Simulation summary

Compound  System  Method  Remark  Result
β-Si₃N₄(0001) slab covered with 6.0 F/nm² and 6.0 NH/nm²  etch step (*N)2(*NH)SiF + HF(g) + H2O(g) → (*N)(*NH)SiF2 + *NH + H2O(g) (HF breaking the Si-N back bond (to *N), with H2O as the proton's relay), 1.50 nm² cell  RPBE//r2SCAN+rVV10  not checked against measurements  simultaneous adsorption energy of both reactant molecules (below zero when bound) -0.33 eV; net energy change from isolated reactants to isolated products 0.80 eV; ΔE_rxn (separated reactants → separated products, best site found) 0.08 eV; energy of the adsorbed products relative to the separated reactants 0.75 eV
(101)-oriented alpha-cristobalite SiO₂ with a silanol number of 4.9 OH/nm2 (all single silanols)  reaction O-H* + SiCl4 + pyridine → O-SiCl3* + pyridine·HCl (first ligand exchange), 1.63 nm² cell  HSE06-D3(BJ)//r2SCAN+rVV10 with a ωB97M-V cluster correction  not checked against measurements  Eco-ads (both molecules, before reaction), negative if bound -1.37 eV; net energy change from isolated reactants to isolated products -0.83 eV; ΔE (separated reactants → adsorbed products, before desorption) -2.22 eV; ΔE for desorption of the volatile product 1.39 eV
hydrogen-terminated silicon (111) with one Si-H bond per top-layer atom  etch step (*Si)GeH2(OH) + HF(g) + H2O(g) → *SiH + GeH2F(OH)(g) + H2O(g) (HF breaking the last Ge-Si back bond, with H2O as the proton's relay), 1.15 nm² cell  HSE06-D3(BJ)//r2SCAN+rVV10  not checked against measurements; the reference surface relaxed to a lower form  simultaneous adsorption energy of both reactant molecules (below zero when bound) -0.93 eV; net energy change from isolated reactants to isolated products -0.01 eV; energy of the adsorbed products relative to the separated reactants -0.56 eV; energy to remove the two co-adsorbed product molecules to the gas phase 0.56 eV
hydrogen-terminated germanium (110) with one Ge-H bond per top-layer atom  etch step (*Ge)(*GeH)Ge(OH)2 + H2O(g) + H2O(g) → (*GeH)Ge(OH)3 + *GeH + H2O(g) (H2O breaking the Ge-Ge back bond, with a second H2O as the proton's relay; once the site has reacted with 1 H2O), 1.36 nm² cell  rev-vdW-DF2//r2SCAN+rVV10  not checked against measurements  simultaneous adsorption energy of both reactant molecules (below zero when bound) -1.01 eV; net energy change from isolated reactants to isolated products -0.36 eV; energy of the adsorbed products relative to the separated reactants -0.61 eV; energy required to desorb the volatile reaction product 0.25 eV